gaseous W(CO)4(py)⁺, doublet, cation of: tetracarbonyl(pyridine)tungsten / ωB97X-D3(BJ) / Hirshfeld atomic charge of W: 0.31 e / least positive Hirshfeld partial charge among the CO ligands: 0.05 e / highest sum of the C and O Hirshfeld charges within one carbonyl ligand: 0.07 e / Hirshfeld charge of the py ligand: 0.44 e / W Hirshfeld spin population: 0.61 / lowest integrated Hirshfeld spin density on a single carbonyl ligand: 0.00
the reaction Al(CH3)3Cl* → Al(CH3)3* + Cl* on Ni(111) / harmonic transition-state theory on r2SCAN+rVV10//rev-vdW-DF2 (remark: the same calculation in rev-vdW-DF2 missed its lab check on barriers; further bonds break past the saddle) / 300 °C reverse rate constant per site at unit coverages, log10(k/s⁻¹): 10.7
monoclinic ZrO2 (P21/c), Cr on Zr's site, charge -1, spin 3/2, about C1 symmetry, nucleus: Zr with 7 O at 2.05 to 2.31 Å, 3.3 Å from the atom with the most spin / r2SCAN on HSE06 geometries / local spin population from Voronoi analysis: 0.006 electrons
gaseous CrCpF⁺, quartet, cation of: (cyclopentadienyl)fluorochromium / ωB97X-D3(BJ) / zero-point energy: 2.385 eV
hydroxylated α-cristobalite SiO2(101) (single silanols, 4.9 OH/nm²), band of the O-H stretch of weakly hydrogen-bonded OH bonded to Si (the higher in wavenumber of 2 such; 2 modes per cell) at the reacting site before the step O-H* + SiMe3(NEt2) → O-SiMe2(NEt2)* + CH4, in-plane cell area of 1.6 nm² / DFT-PBEsol (remark: such values missed their lab check in r2SCAN+rVV10) / intensity-weighted average harmonic wavenumber: 3589 1/cm
Nb monomer at an A step (square microfacet) on Cu(111) / DFT-PBEsol (remark: the adatom is metastable, as it's lower once it enters or rearranges the surface) / step attachment energy at the ascending step edge, relative to the terrace (negative if bound to the step): -1.167 eV
short-circuited TiN(111)/Hf0.5Zr0.5O2(001)/TiN(111) capacitor with a polar Pca2_1 film and Ti-terminated electrodes, 8 cation planes thick, ordered alloy, rock-salt TiN strained to fit the film, abrupt single-domain model, polarization counted from cubic fluorite, polarized from bottom to top, with one O vacancy in the outermost layer at the top interface, one per 79 Å², neutral cell / r2SCAN+rVV10 (remark: not checked against measurements; the film became distorted at an interface) / net electrons gained by the bottom electrode's host atoms from the defect (QTAIM): -0.02 / excess Bader electron count due to the defect, summed over the top electrode's own atoms: -0.06
the gas-phase dissociative ionization e⁻ + Sc(NMe2)3 → Sc(NMe2)2 + NMe2⁺ (rearranged) + 2 e⁻ / ωB97M-V//ωB97X-D3(BJ) (remark: not checked against measurements) / 0 K thermochemical threshold energy: 9.52 eV
ZnTe (F-43m), Cl on Te's site at the Zn core of the 30° Shockley partial, Burgers vector 1/6⟨112⟩, line along ⟨110⟩, glide plane (111), core structure: glide set, unreconstructed, one defect per 17.3 Å of line / DFT-r2SCAN (remark: not checked against measurements; includes the potential of a charged line, which depends on the cell) / charge transition level ε(+1/-1) at the dislocation core, relative to the bulk VBM: 0.62 eV
amorphous In-Ga-Zn oxide (In:Ga:Zn = 3:1:1), O atom (bonded to 2 In and 1 Ga; 3.08 Å from the defect) at an O vacancy with one H 2.9 Å away (charge -1; as H on metal; the missing O was bonded to 2 In, 1 Ga and 1 Zn; the metals nearest to the vacant site are Ga at 1.4 Å, In at 2.0 Å, In at 2.2 Å, Zn at 2.4 Å and Ga at 3.2 Å) / HSE06 on r2SCAN geometries (remark: such values missed their lab check; a learned potential made the glass; the structure isn't a minimum in HSE06; it may ionize in a larger cell; metals trap two of the electrons, and in HSE06 such forms are almost never as stable as charge +1) / C_Q (e²qQ/h) of ¹⁷O: 5.51 MHz
Ta_i in amorphous Al2O3, charge +3, Fermi level at the gap centre, ⟨lowest-energy site⟩ averaged over the simulation cells / r2SCAN+rVV10 on r2SCAN geometries (remark: not checked against measurements; a learned potential made the glass) / solution energy relative to bulk Ta: 1.20 eV / dissolution energy with respect to a free Ta atom: -7.10 eV
bare (010) surface of NiSi (space group Pnma, b < a and b < c), C atom (bonded to 2 H, N and C; C-N 1.49 Å, C-C 1.52 Å; one of 2 alike) of intact adsorbed SiH2(NEt2)2, areal coverage of 0.44 per square nanometer / PBEsol ΔSCF on r2SCAN+rVV10 geometries (remark: not checked against measurements; the thin slab distorts; the surface is metastable, as it has a lower form) / core-level C 1s binding-energy shift (relative to C bonded to 2 H, N and C in gaseous SiH2(NEt2)2, after adding the adsorbate-free surface's work function): -0.63 eV
gallium mononitride, boron–manganese complex (B_Ga–Mn_Ga), charge +2, spin 1, about Cs symmetry, nucleus: Ga with 4 N at 1.93 to 2.01 Å, 3.18 Å from the atom with the most spin, mean of 2 alike / PBEsol on HSE06 geometries / C_Q(⁶⁹Ga): 18.9 MHz / local spin population from Voronoi analysis: 0.011 electrons
first transition state in the aqueous cleavage of the Si-N bond of Si(SiH3)2(NH2)-NHSiH3 (a cluster model of silicon-rich nitride) by HF with H3O⁺, 3 further explicit waters, etchant at 1 mol/L, its parts already together, associative path; at this point: Si-F forms and 2 H transfers / ωB97M-V/SMD//B3LYP-D4 / WBI of the Si–N bond to the leaving group: 0.84 / charge of the central Si in Knizia's intrinsic atomic orbital scheme: 0.90 e / net atomic charge of the leaving N from IAO population analysis: -1.16 e / Wiberg bond order of the Si–F bond being formed: 0.12
O2* → 2 O* on Cl-precovered Rh(211) (5.6 Cl/nm²), in-plane cell area 1.07 nm² / optB88-vdW//rev-vdW-DF2 (remark: not checked against measurements; an adsorbed state may be short-lived) / surface reaction energy ΔE, each adsorbate in its own cell: -1.77 eV
[CeCl2(OH)(H2O)4]⁺ in aqueous solution, pentagonal bipyramid, 2S+1 = 1 / B3LYP-D4/C-PCM with 12 explicit outer waters / average Ce–Cl bond length: 2.700 Å / average Ce–O(hydroxide) bond length: 2.094 Å / average Ce–OH₂ bond length: 2.454 Å / number of H-bonds donated to outer-shell waters: 8 / number of hydrogen bonds accepted from outer-sphere water molecules: 3
vacuum-separated Hf0.5Zr0.5O2 (100) slab containing 6 cation planes and constructed from the antipolar orthorhombic structure (space group Pbca), orientation referred to a 10.0 Å × 5.2 Å × 5.1 Å cell, cation planes alternately Hf and Zr, peroxide formed by adding 2 O per 27 Å² to each face / r2SCAN on r2SCAN+rVV10 geometries (remark: not checked against measurements) / surface energy γ (mean of both faces, relative to the crystal and free O2 at 0 K): 2.18 J/m2 / formation energy relative to monoclinic P21/c bulk and gas-phase O2 at 0 K: 643.1 meV per cation / bulk energy of the parent phase with respect to monoclinic P21/c bulk: 40.9 meV per cation / magnitude of the vacuum-level step across the film: 0.01 eV
platinum film growth reaction PtF6(g) + 3 HCOOH(g) → Pt(s) + 3 CO2(g) + 6 HF(g) / r2SCAN+rVV10//rev-vdW-DF2 (remark: this method missed its lab check, putting depositions too far uphill) / reaction energy without zero-point or thermal corrections: -8.57 eV / Gibbs reaction energy at 200 °C, all gases at 1 bar each: -11.83 eV / Gibbs reaction energy at 300 °C, all gases at 1 bar each: -12.47 eV / Gibbs reaction energy at 400 °C, all gases at 1 bar each: -13.12 eV
reaction SiH3N(CH3)2* → N(CH3)2* + SiH3* on Co/Si-terminated CoSi(100) precovered with 8.5 Cl per nm², in-plane cell area 1.17 nm² / r2SCAN+rVV10//rev-vdW-DF2 (remark: the same calculation in rev-vdW-DF2 missed its lab check on clean surfaces' barriers; the surface itself rearranges; the layer rearranges into a higher form than its reference, and a lower one may exist; a lower path, on which other bonds change too, may exist; only an estimate, as no saddle converged; the slab's lower magnetic state isn't used; it binds differently on the clean surface) / transition-state energy relative to that on the clean surface, both referenced to the gas phase: 4.30 eV
non-crystalline Ga-Zn oxide of metal composition Ga:Zn = 5:1, O atom (neighbours Ga at 1.80 Å (which has 4 O), Ga at 1.83 Å (4 O), Zn at 2.03 Å (5 O)), sample 7, generated by quenching, no defect introduced / DFT-r2SCAN (remark: not checked against measurements; a learned potential made the glass) / initial-state contribution to the O 1s binding energy shift from the average over O atoms in the defect-free film: -0.46 eV
non-crystalline In-Ga oxide of metal composition In:Ga = 1:2, In atom (bonded to 5 O at 2.05 to 2.28 Å), sample 3, generated by quenching, no defect introduced / HSE06 on r2SCAN geometries (remark: such values missed their lab check, which had only other elements; a learned potential made the glass) / QCC C_Q for In-115: -302 MHz
an extra Au atom in organosilicate glass (SiCOH) with CH2 as a quarter of its bridges, mean over cells' lowest sites / r2SCAN+rVV10 on r2SCAN geometries (remark: not checked against measurements; the glass is a bond-switching model; inside a band) / E(3+/+) - E_VBM: -0.46 eV
F adatom on the mixed Al/Ru-terminated RuAl(110) surface, weakest-bound F at 10.5 atoms/nm² (8/cell), most stable site, others still adsorbed / rev-vdW-DF2 (remark: metastable, as a structure with a displaced host atom lies over 1 eV lower) / F vibrational frequency (lowest of three modes, frozen lattice): 97 1/cm / F vibrational frequency (second highest of three modes, frozen lattice): 279 1/cm / vibrational wavenumber of F in the frozen host (highest of its three modes): 385 1/cm
a-InGaZnO4 with 6.9 surface OH sites per nm², band of the Ga-O stretch of O bonded to Al, Ga and In (mixed with the symmetric In-O stretch of O bonded to Al, Ga and In; one mode per cell) at the reacting site after the step O-H* + O-AlMe2* → (O)2AlMe* + CH4 (earlier: AlMe3 monomer binds at O-H and loses Me as CH4), in-plane cell area of 1.2 nm² / r2SCAN+rVV10 (remark: one small patch, and a learned potential made the glass; noisy force constants; the product may have lower forms) / k_∥ (Cartesian, interatomic, along the bond): 9.8 eV/Å² / relative contribution of the named vibration to the band: 57 %
zinc monoxide, platinum replacing zinc (Pt_Zn), total spin moment of 1 μB in the +1 charge state and 0 μB in the 0 charge state / DFT-HSE06 (remark: the spin is unsure; such values missed their lab check) / Franck–Condon shift d_FC in charge state +1, from the geometry of charge state 0: 1.05 eV / Huang–Rhys factor in charge state +1, starting from the geometry of charge state 0: 31 / effective phonon energy ħΩ in charge state +1, along the +1/0 configuration coordinate: 31 meV / Franck–Condon shift d_FC in charge state 0, from the geometry of charge state +1: 1.03 eV / Huang–Rhys factor in charge state 0, starting from the geometry of charge state +1: 40 / effective phonon energy ħΩ in charge state 0, along the +1/0 configuration coordinate: 22 meV
non-crystalline Ga-Zn oxide of metal composition Ga:Zn = 1:1, O atom (neighbours Ga at 1.85 Å (which has 4 O), Ga at 1.89 Å (4 O), Ga at 1.98 Å (3 O); 3.07 Å from the defect) at an O vacancy (charge 0; the missing O was bonded to 1 Ga and 3 Zn; nearest metals Zn at 1.6 Å, Ga at 1.6 Å, Zn at 1.8 Å, Ga at 3.0 Å and Zn at 3.0 Å), smeared by 1 eV, energy axis anchored to the peak position measured for ZnO / r2SCAN with a full core hole (remark: not checked against measurements; a learned potential made the glass) / peak absorption cross section at the oxygen K edge (1st peak out of 2): 0.96 Mb / maximum cross-section σ_max of O K-edge absorption peak 2 of 2: 1.14 Mb
TiO2 (anatase, 16 f.u.) with Ti partially replaced by 3 Ta and 1 Li, lowest arrangement found in the search, no applied stress, Pmm2, undistorted-anatase axes a ≤ b, single domain at 0 K, clamped lattice / DFT-PBEsol (remark: the same calculation in r2SCAN+rVV10 missed its lab check; the cell is polar, so this may be a frozen ferroelectric's response) / effective k value along b over ±1 MV/cm: 85.9 / change in polarization along b on applying 1 MV/cm: 7.51 μC cm⁻² / energy storage density at 1 MV/cm along b: 3.27 J/cm³
non-crystalline Ga-Zn oxide of metal composition Ga:Zn = 2:1, O atom (bonded to 2 Ga and 1 Zn; 3.82 Å from the defect) at an O vacancy with two H 3.4 and 5.8 Å away (charge +2; as one H on metal and a hydroxyl; the missing O was bonded to 2 Ga and 1 Zn; the metals nearest to the vacant site are Ga at 1.7 Å, Ga at 2.0 Å, Zn at 2.2 Å, Ga at 3.3 Å and Zn at 3.4 Å) / DFT-r2SCAN (remark: not checked against measurements; a learned potential made the glass; includes a lasting rearrangement of the glass; without the cell's charged background, about 0.2 eV higher per unit of positive charge; with the core hole its sign may differ) / initial-state contribution to the O 1s binding energy shift from the average over O atoms in the defect-free film: 0.17 eV / defect-induced initial-state shift in the O 1s binding energy of the same atom: 0.68 eV
hafnium(IV) silicate (I4_1/amd), nitrogen–vacancy complex (N_O–Vac_O), net charge +3 e / DFT-r2SCAN (remark: such values missed their lab check) / O 1s binding energy shift relative to defect-free bulk in the initial-state approximation (single atom 3.1 Å from the defect centre): 1.33 eV / O 1s binding energy shift relative to defect-free bulk in the initial-state approximation (single atom 3.2 Å from the defect centre): 0.90 eV / O 1s binding energy shift relative to defect-free bulk in the initial-state approximation (single atom 3.3 Å from the defect centre): 1.11 eV / initial-state Si 2p core-level binding-energy shift relative to the perfect crystal (single atom 3.5 Å from the defect center, lower value of the 2 inequivalent sites at that distance): 1.16 eV / initial-state Si 2p core-level binding energy shift relative to the pristine crystal for an atom 3.5 Å from the defect center (higher value of 2 inequivalent site types at that distance): 1.31 eV / initial-state contribution to the O 1s XPS binding-energy shift from the pristine crystal, averaged over 2 atoms 3.7 Å from the defect centre: 0.58 eV
W-on-Ga substitutional defect near the amorphous SiO2/amorphous InGaZnO4 heterointerface, depth in a-InGaZnO4 = 0.3 Å, relative to interface 1 / HISS (remark: one site in one model) / E_t − E_v (+3/+2), a-InGaZnO4: 2.24 eV
monoclinic hafnium(IV) oxide (P2_1/c), tungsten–hydrogen complex (W_Hf–H_i), total spin moment of 2 μB in the -1 charge state and 1 μB in the -2 charge state, with a metastable structure in the -1 charge state / HISS (remark: this method missed its lab check) / E(-/2-) - E_VBM: 5.74 eV / E_CBM - E(-/2-): 0.84 eV
non-crystalline In-Zn oxide of metal composition In:Zn = 1:3, Zn atom (bonded to 4 O; 3.96 Å from the defect) at interstitial H (charge -1; as a hydroxyl; nearest metals Zn at 2.4 Å, Zn at 2.9 Å, In at 2.9 Å, Zn at 2.9 Å and In at 3.0 Å) / DFT-r2SCAN (remark: such values missed their lab check; a learned potential made the glass; it may ionize in a larger cell; metals trap two of the electrons, and in HSE06 such forms are almost never as stable as charge +1; includes a lasting rearrangement of the glass; the sign means little, as η is near 1) / electric quadrupole interaction constant C_Q(⁶⁷Zn): -16.8 MHz / quadrupolar asymmetry: 0.94